Computed values

compound; symmetry; case; functional; ⟨v_F⟩ [10⁵ m/s]; E(ε) − E(0) [meV per atom]; mean in-plane stress (negative in compression) [GPa]
TiFe; Pm-3m; biaxial ε_∥ = +3.6%, (001) plane; r²SCAN; 5.271; 46.18; 15.18